Calculated properties

* AlHCl/RuAl(110) with mixed Al/Ru termination: rev-vdW-DF2 shortest Al–Ru bond length between adsorbate and surface 2.42 Å, shortest aluminum-aluminum bond from adsorbate to surface 2.87 Å, shortest H–Ru bond length between adsorbate and surface 1.67 Å, internal Al-Cl bond length of the adsorbate 2.10 Å, internal Al-H bond length of the adsorbate 1.99 Å